Calculated properties

According to PBEsol, neutral hydrogen at an interstitial site (Hᵢ) in MoSi [P4/nmm] (32-atom cell) has a density of states within about 0.4 eV of the Fermi level of 0.355 states/eV per atom.

According to PBEsol, neutral boron at an interstitial site (Bᵢ) in Zr₅NbC₆ [C2/m] (36-atom cell) has a density of states within about 0.4 eV of the Fermi level of 0.231 states/eV per atom.

At the PBEsol level, Hf substituting for Ta (site 2 of 4) in Ta4WTiC6 [P3m1] (1 in 16) shows a density of states within about 0.4 eV of the Fermi level of 0.312 states/eV per atom.

At the GFN1-xTB (tight binding) level, neutral carbon at an interstitial site (Cᵢ) in ScZr₄Se₈ [R3̄m] (26-atom cell) (remark: doubtful: it relaxed to a cell whose proportions differ from the given one's by over 8%) shows a density of states within about 0.4 eV of the Fermi level of 2.229 states/eV per atom.

At the SOGGA level, substitutional vanadium on the nickel site in FePt₂Ni [P4/mmm] (1 in 8) (remark: doubtful) shows a density of states within about 0.4 eV of the Fermi level of 0.963 states/eV per atom, a spin polarisation near the Fermi level of -52.48 %, a net spin moment of the cell of 34.28 μB and a largest spin moment on one atom of 3.146 μB.

According to LDA, Ta₂NbW₃C₆ [Cm] has a density of states within about 0.4 eV of the Fermi level of 0.514 states/eV per atom.

According to PBEsol, substitutional manganese on the iron site (Mn_Fe) in MgFeIr₂ [P4/mmm] (1 in 8) has a density of states within about 0.4 eV of the Fermi level of 0.838 states/eV per atom, a net spin moment of the cell of 0.088 μB, a largest spin moment on one atom of 2.075 μB and a spin polarisation near the Fermi level of -0.15 %.

At the HSE06 level, a neutral zirconium-site vacancy (V_Zr) (site 3 of 3) in Zr₃Ta₂AlC₂ [P3m1] (32-atom cell) shows a density of states within about 0.4 eV of the Fermi level of 0.473 states/eV per atom.

According to HISS, a neutral indium-site vacancy (V_In) (site 1 of 3) in MgLa₂Zn₃In₄ [P4̄m2] (30-atom cell) has a density of states within about 0.4 eV of the Fermi level of 0.299 states/eV per atom.

At the PBEsol level, a neutral rhodium-on-zinc antisite (Rh_Zn) in BaRh₂Zn [R3m] (32-atom cell) shows a density of states within about 0.4 eV of the Fermi level of 0.863 states/eV per atom.

According to mBEEF, Y2Ga6As7N [Amm2] has a density of states within about 0.4 eV of the Fermi level of 0.167 states/eV per atom.

According to LDA, substitutional lead on the magnesium site (Pb_Mg) (12-fold site) in anticotunnite magnesium silicide (1 in 16) has a density of states within about 0.4 eV of the Fermi level of 0.243 states/eV per atom.

At the MGGAC level, substitutional gallium on the silicon site (Ga_Si) in NbSiSe [P4/nmm] (1 in 8) shows a density of states within about 0.4 eV of the Fermi level of 0.362 states/eV per atom.

According to BEEF-vdW, substitutional titanium on the zirconium site (Ti_Zr) in Hf₃ZrO [R3̄m] (1 in 7) has a density of states within about 0.4 eV of the Fermi level of 0.770 states/eV per atom.

At the r2SCAN+rVV10 level, Cu₃AsS₄ [P4̄3m] shows a density of states within about 0.4 eV of the Fermi level of 0.340 states/eV per atom.

At the PBEsol level, substitutional platinum on the aluminum site (Pt_Al) in B8 aluminium phosphide (1 in 18) shows a density of states within about 0.4 eV of the Fermi level of 0.143 states/eV per atom.

According to LDA, tungsten telluride [Pnma] has a density of states within about 0.4 eV of the Fermi level of 0.281 states/eV per atom.

At the HSE06 level, AuNi5Te8 [I-4m2] shows a density of states within about 0.4 eV of the Fermi level of 0.475 states/eV per atom.

At the HSE03 level, Hf₂TlC [P6₃/mmc] shows a density of states within about 0.4 eV of the Fermi level of 0.224 states/eV per atom.

According to r2SCAN, a neutral Si vacancy (site 2 of 2) in Ge7Si2C3 [Cm] (36-atom cell) has a density of states within about 0.4 eV of the Fermi level of 0.132 states/eV per atom.

At the LDA level, substitutional molybdenum on the tungsten site (Mo_W) in TaWSe₄ [P6̄m2] (1 in 4) shows a density of states within about 0.4 eV of the Fermi level of 0.379 states/eV per atom.

At the r2SCAN+SOC level, substitutional aluminum on the zinc site (Al_Zn) (4-fold site) in Sr₂Pt₄Zn₃Ga [C222] (1 in 9) shows a density of states within about 0.4 eV of the Fermi level of 0.342 states/eV per atom.

According to PBEsol, zircon-type LuCrO₄ has a density of states within about 0.4 eV of the Fermi level of 0.406 states/eV per atom, a spin polarisation near the Fermi level of 92.75 % and a largest spin moment on one atom of 0.786 μB.

At the BEEF-vdW level, substitutional hafnium on the scandium site (Hf_Sc) in ScBiRu₂O₆ [R3] (1 in 4) (remark: doubtful: the average over energy may be far from the value at the Fermi level itself, and can even change the other way) shows a density of states within about 0.4 eV of the Fermi level of 0.610 states/eV per atom.

At the r2SCAN+rVV10 level, CoPdNi₂ [I4̄m2] shows a density of states within about 0.4 eV of the Fermi level of 1.062 states/eV per atom, a spin polarisation near the Fermi level of -73.54 % and a largest spin moment on one atom of 2.075 μB.

According to r2SCAN, HfMoO₄ [Cmmm] (remark: doubtful: the average over energy may be far from the value at the Fermi level itself, and can even change the other way) has a density of states within about 0.4 eV of the Fermi level of 0.279 states/eV per atom.

According to r2SCAN+SOC, substitutional indium on the niobium site (In_Nb) in A15 Nb₃Te (1 in 24) has a density of states within about 0.4 eV of the Fermi level of 0.568 states/eV per atom.

At the PBEsol level, substitutional tungsten on the cobalt site (W_Co) in L12 VCo₃ (1 in 24) shows a density of states within about 0.4 eV of the Fermi level of 1.015 states/eV per atom.

At the r2SCAN level, substitutional tin on the gallium site (Sn_Ga) (14-fold site) in ScRuGa₃ [Pm3̄m] (1 in 18) shows a density of states within about 0.4 eV of the Fermi level of 0.329 states/eV per atom.

At the LDA level, substitutional aluminum on the germanium site (Al_Ge) (site 2 of 3) in ZrNi₆Ge₆ [P3̄1m] (1 in 18) shows a density of states within about 0.4 eV of the Fermi level of 0.646 states/eV per atom.

At the HSE12s level, a neutral tellurium-site vacancy (V_Te) (site 2 of 3) in HfZr₂Se₃Te₃ [P3m1] (36-atom cell) shows a density of states within about 0.4 eV of the Fermi level of 0.227 states/eV per atom.

According to r2SCAN, substitutional molybdenum on the iron site (Mo_Fe) in FePd₃ [P6₃/mmc] (1 in 6) has a density of states within about 0.4 eV of the Fermi level of 0.695 states/eV per atom, a spin polarisation near the Fermi level of -39.56 %, a net spin moment of the cell of 21.96 μB and a largest spin moment on one atom of 3.632 μB.